First-principles data

1. MoCo5PtAl in Amm2: hybrid DFT (HSE06) density of states within about 0.4 eV of the Fermi level 0.370 states/eV per atom, spin polarisation near the Fermi level -5.83 %, largest spin moment on one atom 1.903 μB